Calculated properties

When V<sub>2</sub>SnSb<sub>3</sub> [No. 63] is calculated with r²SCAN, the cell volume per atom is 21.0 A^3/atom.